compound	space group	system	theory	result
tetragonal YB2C2	P4/mbm	at the lattice parameters of LaB2C2	DFT-r2SCAN	ρ(300 K) 34.1 uOhm cm
orthorhombic MgCd3SeTe3	Pmm2	-	optPBE-vdW	lowest zone-center optical phonon frequency (negative if imaginary) 29.87 cm⁻¹